Simulation summary

- BiSbSSe2 (P3m1): GW (G0W0@r²SCAN) computed smallest direct gap 0.648 eV
- SrPbF6 (R-3m), on the lattice of SrGeF6: HSE06 hybrid DFT computed smallest direct gap 5.813 eV